Computed values

Formula  Space group  Method  Computed VBM–CBM gap [eV]
Hf2LuO8Ta  Fmm2, no. 42  GW (G0W0@r²SCAN)  6.34
Ba3S2Te  P-3m1, no. 164  r²SCAN+rVV10  1.82
As4Ba2Mn3  P21/m, no. 11  r2SCAN meta-GGA  0.21
Cd2IrNa3O6  C2/m, no. 12  r2SCAN meta-GGA  0.00